{"compound": "amorphous HfO2 sandwiched between TaN(001) electrodes with 4.8 additional O atoms/nm²", "system": "Hf atom (bonded to 5 O at 2.01 to 2.07 Å; bonded to the added O; 2.8 Å into the amorphous HfO2 from the electrode's outer plane) at O on N's site (0.9 Å outside the electrode's outer plane) in a stack", "method": "LAK ΔSCF on r2SCAN geometries", "remark": "atoms' shifts narrowly missed their lab check; one small model of the interface; the stack has a lower, rebuilt form; a final state screened by an electron from the metal, up to 1 eV under the poorly screened one; the oxide's binding energies are probably too high", "ΔBE (Hf 4f, Fermi-referenced solid minus vacuum-referenced HfF4 gas) [eV]": -8.27}
{"compound": "Ti3AlC(001)/m-HfO2(001)/Ti3AlC(001) MIM structure", "system": "Hf atom (bonded to 4 O at 1.96 to 2.34 Å, 1 Al at 3.05 Å and 1 La at 3.33 Å; bonded to the added La; 2.8 Å into the monoclinic HfO2(001) from the electrode's outer plane) at La on Ti's site (0.5 Å outside the electrode's outer plane) in a stack", "method": "r2SCAN ΔSCF", "remark": "atoms' shifts narrowly missed their lab check; one small model of the interface; atoms move off their sites; the stack's own moments are left out; a final state screened by an electron from the metal, up to 1 eV under the poorly screened one; the oxide's binding energies are probably too high", "ΔBE (Hf 4f, Fermi-referenced solid minus vacuum-referenced HfF4 gas) [eV]": -9.14}
{"compound": "monoclinic HfO2(010) between TiN(001) electrodes", "system": "Hf atom (bonded to 6 O at 2.04 to 2.37 Å and 1 N at 2.63 Å; 2.3 Å from the defect's centre; 2.7 Å into the monoclinic HfO2(010) from the electrode's outer plane) at an O vacancy (2.2 Å into the monoclinic HfO2(010) from the electrode's outer plane) in a stack", "method": "r2SCAN ΔSCF", "remark": "atoms' shifts narrowly missed their lab check; one small model of the interface; the stack has a lower, rebuilt form; a final state screened by an electron from the metal, up to 1 eV under the poorly screened one; the oxide's binding energies are probably too high", "ΔBE (Hf 4f, Fermi-referenced solid minus vacuum-referenced HfF4 gas) [eV]": -8.23}